| formula | case | theory | remark | log10 of the net rate per site in s⁻¹, ignoring competing reactions (150 °C) | log10 of the net rate per site in s⁻¹, ignoring competing reactions (250 °C) | log10 of the net rate per site in s⁻¹, ignoring competing reactions (350 °C) |
|---|---|---|---|---|---|---|
| non-crystalline HfO2 with 6.7 surface OH groups per square nanometer | reaction O-H* + HfCp(OMe)3 → O-Hf(C5H5)(OMe)2* + MeOH (HfCp(OMe)3 = (cyclopentadienyl)trimethoxohafnium) at a full inhibitor layer of aniline (bound by aniline + OH* → C6H6N* + H2O; 4.2 per nm²), 1.19 nm² periodic slab, gas held at 10 Pa | transition-state theory on rev-vdW-DF2//r²SCAN+rVV10 | not checked against measurements; a surface atom is drawn up, over an unknown barrier; an unconfirmed saddle; one patch of a glass that a learned potential made; with estimated vibrations | -26.2 | -22.6 | -20.1 |
| non-crystalline SiO2 with 4.1 surface OH groups per square nanometer | reaction O-H* + CoCp(CO)2 → O-Co(CO)2* + CpH (CoCp(CO)2 = dicarbonyl(cyclopentadienyl)cobalt) at a full inhibitor layer of acetic acid (bound by AcOH + OH* → C2H3O2* + H2O; 3.4 per nm²), 1.45 nm² periodic slab, gas held at 10 Pa | transition-state theory on r²SCAN+rVV10 | not checked against measurements; from a constrained structure, not a true saddle; one patch of a glass that a learned potential made; the slab has a lower form; with estimated vibrations | -27.0 | -22.0 | -18.5 |